Calculated properties

At the PET-OMATPES, in a cluster expansion on structures that the potential relaxed and DFT didn't level, Sc3Ga in P63/mmc shows a disordering temperature by a learned potential's cluster expansion of 2640 K, a temperature of full disorder by a learned potential's cluster expansion of 2860 K, a share of antisites at 1000 K by a learned potential's cluster expansion of 0.0 % and an ordering energy by a learned potential's cluster expansion of 144 meV per atom.
According to PET-MAD, in a cluster expansion on structures that the potential relaxed and DFT didn't, Ag2HgGeS4 in Pc (pair: Ag Hg) has a disordering temperature by a learned potential's cluster expansion of 340 K, a temperature of full disorder by a learned potential's cluster expansion of 680 K, a share of antisites at 1000 K by a learned potential's cluster expansion of 62.7 % and an ordering energy by a learned potential's cluster expansion of 11 meV per atom.